DFT results

With MACE-MPA-0 (machine-learned potential), we obtain for CdHg2Te3 (Imm2, orthorhombic) ((001) in-plane biaxial strain of +1.2%) a volume of 37.2 Å³ per atom.